DFT results

| formula | symmetry | method | result |
|---|---|---|---|
| Hg2KBr5 | No. 11 | r2SCAN+rVV10 | average Bader volume of K 24.6 Å^3; average Bader volume of Hg 25.0 Å^3; average Bader volume of Br 37.2 Å^3 |
| Au4AgPd3 | No. 12 | r2SCAN meta-GGA | real permittivity ε′ at 633 nm -7.5; imaginary part of the dielectric function at 633 nm 16 |